First-principles data

Within HSE06 ΔSCF on r²SCAN geometries, a Ga atom (neighbours O at 1.88, 1.89, 1.95, 1.99 and 2.09 Å; nearest metal Zn at 3.08 Å; 2.48 Å from the defect) at interstitial H (charge +1; as a hydroxyl; nearest metals Ga at 2.4 Å, Ga at 2.5 Å, Zn at 2.7 Å, Ga at 3.0 Å and Ga at 3.1 Å) in glassy InGaZnO4 (remark: not checked against measurements; a learned potential made the glass; without the cell's charged background, about 0.2 eV higher per unit of positive charge) is found to have an EB(Ga 2p) − ⟨EB(Ga 2p, defect-free film)⟩ of 0.44 eV. Within LAK ΔSCF on r²SCAN geometries, a Ga atom (with a share of the trapped electrons; neighbours O at 1.88, 1.94 and 1.95 Å; nearest metal Ga at 2.43 Å; 3.97 Å from the defect) at interstitial H (charge -1; as a hydroxyl; nearest metals Ga at 2.4 Å, Ga at 2.4 Å, Ga at 2.5 Å, Ga at 2.8 Å and Ga at 3.2 Å) in glassy Ga2O3 (remark: not checked against measurements; a learned potential made the glass; metals trap two of the electrons, and in HSE06 such forms are almost never as stable as charge +1; includes a lasting rearrangement of the glass; without the cell's charged background, about 0.2 eV higher per unit of positive charge) is found to have an EB(Ga 2p) − ⟨EB(Ga 2p, defect-free film)⟩ of -0.88 eV.